Calculated properties

compound	symmetry	system	theory	result	measured
CaCu3O4	Pm-3n, No. 223	(111)-oriented surface, terminated by half a plane of Ca over Cu3O4, from the bulk band edges	r²SCAN	ionization potential 4.38 eV	-
ReCl3	R-3m, No. 166	-	r2SCAN+rVV10	ΔEf -0.92 eV/atom	formation enthalpy -264 kJ/mol (298 K)